First-principles data

C$_{10}$H$_8$FeN$_4$O$_2$ [P$\bar{1}$] | r2SCAN+rVV10 | field gradient Vzz (Fe) -4.54 ×10²¹ V/m² | field gradient's asymmetry (Fe) 0.35